Formula & Space group & Functional & Remark & Result \\
\hline
CH$_{3}$NH$_{3}$AsO$_{2}$·H$_{2}$O & P2$_{1}$, #4 & r2SCAN+rVV10 & - & distance between the nearest hydrogen and oxygen atoms 0.99 Å; distance between the nearest hydrogen and nitrogen atoms 1.03 Å; distance between the nearest carbon and hydrogen atoms 1.09 Å; distance between the nearest arsenic and oxygen atoms 1.71 Å \\
Sr2Mn3Bi2O2 & I4/mmm & HSE06 & - & calculated bandgap 0.2 eV \\
ScZn$_{2}$Sn$_{2}$ & Cmcm, #63 & r2SCAN & - & density of states at the Fermi level with spin-orbit coupling 0.26 per eV per atom \\
Mg$_{2}$VIr$_{3}$ & Cmmm, #65 & r2SCAN & - & average Bader volume per Mg atom 4.7 Å³; average Bader volume per V atom 8.5 Å³; average Bader volume per Ir atom 22.6 Å³ \\
ScCo$_{2}$Sb & Fm-3m, #225 & r2SCAN & - & rigidity modulus 80.2 GPa; E-modulus 204 GPa; Poisson's ratio σ 0.27; ρ$_{calc}$ 8.00 g cm⁻³; incompressibility K 147 GPa; A^U 0.25 \\
Nb4Au & Fmmm & r2SCAN & - & number of electrons in occupied 4d states per Nb atom 4.3; band center ε_4d − E$_{F}$ of occupied Nb states -1.73 eV; number of electrons in occupied 5d states per Au atom 9.6; band center ε_5d − E$_{F}$ of occupied Au states -5.18 eV \\
K3AcPu2Te6 & C2/m & r2SCAN+rVV10 & - & distance between the nearest plutonium and tellurium atoms 3.17 Å; distance between the nearest actinium and tellurium atoms 3.31 Å; distance between the nearest potassium and tellurium atoms 3.44 Å \\
HgIn & R-3m & r2SCAN & metallic, and in good metals electrons carry most of the heat & K/G 4.99; longitudinal elastic wave velocity (v$_{l}$) 2.08 km/s; speed of sound (transverse waves) 0.83 km/s; average sound speed v$_{avg}$ 0.94 km/s; Debye temp. 94 K; lower limit of lattice thermal conductivity 0.24 W/m·K \\
ScCoSb & F-43m, #216 & r2SCAN & - & density of states at the Fermi level with spin-orbit coupling 1.06 per eV per atom \\
FePd$_{12}$Al$_{3}$ & P4/mmm, #123 & r2SCAN & - & atomic volume 14 A^3/atom \\
RhPSe & Pbca & r2SCAN & - & average electron effective mass 0.40 m_0 \\
La3Pt4Ga4 & Immm & r2SCAN & - & mean Bader charge on lanthanum atoms 1.56 e; mean Bader charge on platinum atoms -1.45 e; mean Bader charge on gallium atoms 0.28 e \\